Simulation summary

Crystal  Space group  Method  Remark  Formation energy [eV/atom]
Ga₃AsSb₂  Cm  AM05  doubtful: it includes the strain energy of another functional's geometry  0.00
C₂H₈Cl₂N₄Te₂Zn  P1̄  r2SCAN+D3(BJ)  -  -0.35
Y3InN  Pm-3m  PBEsol  doubtful  -1.14
Sc8Ge2N2Se3S  C2/m  r2SCAN  -  -1.59
Hf₃Ta₂WN₆  P3m1  r2SCAN  -  -1.37
Cd3Sn2SeTe4  R3m  r2SCAN  doubtful: the cell's symmetry or starting geometry may have kept it from a lower structure  -0.38
AgCu  P2₁/m  TM  doubtful: it includes the strain energy of another functional's geometry  0.10
CoPt₄Ni₂Cu  P4mm  optPBE-vdW  -  -0.11
HfCo₂Ni₂In₃  P4̄m2  MACE-MPA-0 (machine-learned potential)  -  -0.15
MgInF₅  Immm  PBEsol  -  -2.85
NbVIr₁₀  C2/m  SCAN+rVV10  -  -0.43
beta-CuCNS  P6₃mc  LAK  -  -0.01
Mg₃Hg₃Se₅Te  C2/m  PBEsol  -  -0.59
BaYZn₂Ga₂  P3̄m1  MS1  doubtful: it includes the strain energy of another functional's geometry  -0.53
CaNiSn  P4/nmm  PBEsol  -  -0.51
Ba3Au2P4  C2/m  optPBE-vdW  -  -0.86